Simulation summary

clean Cu(111), surface Cu atom (bonded to 9 Cu, and to Ti of the adsorbate; level with the adsorbate-free surface's top heavy atom) beside intact adsorbed Ti(OMe)4, θ = 1.14 nm⁻² by r2SCAN+rVV10 → shortest Cu–Cu bond 2.48 Å, longest Cu-Cu bond distance 2.55 Å, distance from surface Cu to the bonded Ti atom of the adsorbate 3.17 Å